According to RPBE, the (111) surface of Sr3Sn5 (Cmcm) has a COOH adsorption energy (RPBE) of -1.15 eV, a HCOO adsorption energy (RPBE) of -2.81 eV and a difference in adsorption energies ΔΔE_ads(COOH − HCOO) at the RPBE level of 1.663 eV.